1. TaNbIn (I4mm, #107), Ga incorporated on the In sublattice (Ga_{In}), 1-in-9 replacement: mBEEF DOS near EF (about ±0.4 eV) 0.791 states/eV per atom